Calculated properties

Q: What does GGA-PBEsol give for the band of the Si-N stretch of NH2 bonded to Si (one mode per cell) at the reacting site after the step N-H* + SiH3(NiPr2) → N-SiH3* + HNiPr2 on β-phase Si3N4 (0001) surface with areal densities of 6.0 NH2/nm² and 6.0 NH/nm² (cell area 1.5 nm²) (remark: not checked against measurements; the product may have lower forms; rough, from few k-points)?
A: The IR intensity per cell summed over both in-plane directions is 79 km/mol.

Task: estimate the GGA-PBEsol result for the band of the symmetric N-H stretch of NH2 bonded to Ge (one mode per cell) at the reacting site after the step NH3(g) → NH2* + H* (at neighbouring atoms of two dimers in one row (bare Ge and bare Ge)) on adsorbate-free Si(001)-(2x1) (cell area 2.4 nm²) (remark: not checked against measurements; the product may have lower forms).
Answer: absolute IR intensity A per cell (E-field perpendicular to the surface) 2.7 km/mol

Q: What does r2SCAN+rVV10 give for the band of the antisymmetric Ru-O stretch of O bonded to Ir and Ru (one mode per cell) at the reacting site after the step RuO4 → RuO3* + O* on clean Ir(111) surface (cell area 1.0 nm²) (remark: not checked against measurements; the product may have lower forms)?
A: The absolute IR intensity A per cell (E-field perpendicular to the surface) is 0.0 km/mol.

Q: What does GGA-PBEsol give for the band of the antisymmetric C-H stretch of CH3 bonded to Hf (2 modes per cell) at the reacting site after the step O-H* + HfCp2Me2 → O-Hf(C5H5)2Me* + CH4 on hydroxylated α-cristobalite SiO2(101) (single silanols, 4.9 OH/nm²) (cell area 1.6 nm²) (remark: not checked against measurements; the product may have lower forms; rough, from few k-points)?
A: The IR intensity per cell summed over both in-plane directions is 9.2 km/mol.

Task: estimate the r2SCAN+rVV10 result for the band of the bend of OH bonded to two Hf (the lower in wavenumber of 2 such; 2 modes per cell) at the reacting site before the step O-H* + Si(nPr)Cl3 → O-Si(nPr)Cl2* + HCl on hydroxylated monoclinic HfO2(-111) with terminal and bridging OH densities of 2.3 and 2.3 nm⁻² respectively (cell area 1.3 nm²) (remark: not checked against measurements).
Answer: absolute IR intensity A per cell (E-field perpendicular to the surface) 58 km/mol

Task: estimate the r2SCAN+rVV10 result for the band of the antisymmetric deformation of CH3 bonded to Pt (6 modes per cell) at the reacting site after the step Pt(MeCp)Me3 → C9H15Pt* + H* (Pt(MeCp)Me3 dissociates at a C-H bond of the ring's methyl) on bare Ru(0001) (1.0 nm² cell) (remark: not checked against measurements; the product may have lower forms).
Answer: absolute IR intensity A per cell (E-field perpendicular to the surface) 6.9 km/mol

Q: What does rev-vdW-DF2 give for the band of the scissor of AsH2 bonded to Ge (one mode per cell) at the reacting site after the step AsH3(g) → AsH2* + H* (at the two atoms of one dimer (bare Ge and bare Ge)) on clean Ge(001)-2×1 (2.6 nm² cell) (remark: not checked against measurements; the product may have lower forms)?
A: The absolute IR intensity A per cell (E-field perpendicular to the surface) is 0.1 km/mol.

Q: What does rev-vdW-DF2 give for the band of the rock of CH3 bonded to three Mo (the higher in wavenumber of 2 such; one mode per cell) at the reacting site after the step AlMe2(OiPr) → AlMe(OiPr)* + Me* on clean Mo(110) surface (cell area 1.1 nm²) (remark: not checked against measurements; the product may have lower forms)?
A: The absolute IR intensity A per cell (E-field perpendicular to the surface) is 0.0 km/mol.